DFT results

| formula | space group | theory | resistivity times mean free path along worst axis [×10⁻¹⁶ Ω m²] |
|---|---|---|---|
| Mg3Au2 | I4/mmm | r2SCAN | 11.5 |